DFT results

PbAu$_2$GeO$_4$ in I222 was studied in PBEsol, where its atomic volume equals 16.1 Å³/atom. Ca2Fe2Pb2C in C2/m (-3% biaxial strain in the (001) plane) was studied in r2SCAN, where its maximum distance from C to its first-shell neighbors equals 1.744 Å and its lattice strain perpendicular to the (001) planes equals 3.133 %. ordered PbSnS$_{0.5}$Te$_{1.5}$ in P4mm was studied in HSE06, where its lowest photon energy hν with α ≥ 10 μm⁻¹ equals 1.235 eV, its reflectivity at 589 nm equals 58.79 %, its RI at 589 nm equals 5.436, its RI at 193 nm equals 1.169 and its extinction coefficient k at 193 nm equals 1.567. Sr$_2$PbS$_3$ in Immm was studied in DD-r2SCANH, where its calculated band gap equals 3.42 eV. Within WC, Ti2FeIr2PdAl2 in P-4m2 (remark: doubtful: it includes the strain energy of another functional's geometry) is found to have a heat of formation of -0.83 eV/atom. TaZnPd$_6$ in P$\bar{6}$m2 was studied in PET-OMat-S (machine-learned potential), where its softest optical mode frequency at q = 0 (negative if unstable) equals 26.24 cm-1. Within PBEsol, Co$_5$Ir in P4/mmm ((001)-plane biaxial strain: -0.5%) is found to have a calculated band gap of 0.00 eV. Within PBEsol, CoRh$_4$Ni$_2$Cu in P4mm (lattice parameters set to CoPt$_4$Ni$_2$Cu values) is found to have a net magnetization of 0.33 Bohr magnetons per atom.